* V_N–2F complex near the HfO2/GaN(0001) interface, 1.5 Å from the HfO2/Ga-face GaN(0001) interface (interface 1), on the GaN side: HISS (remark: one site in one model; not checked against measurements) binding energy (positive if bound) relative to 2 free F atoms (charge 0 before and after) 9.59 eV, binding energy (positive if bound) relative to 2 free F atoms (charge -1 before and after) 9.44 eV
* V_S–2F complex near the a-HfO2/monolayer MoS2 interface, distance to interface 1 = 1.5 Å, in 1L-MoS2: HISS (remark: one site in one model; includes a wider rearrangement of the stack; not checked against measurements) binding energy (positive if bound) relative to 2 free F atoms (charge +1 before and after) 7.32 eV
* V_N–2F complex near the Al2O3/GaN(0001) interface, 0.9 Å from the Al2O3/N-face GaN(000-1) interface (interface 2), on the GaN side: HSE06 hybrid DFT (remark: one site in one model; a lower state of another sort isn't counted; includes a wider rearrangement of the stack; its depth differs with its charge; not checked against measurements) binding energy (positive if bound) relative to 2 free F atoms (Fermi level at the VBM of GaN) 7.20 eV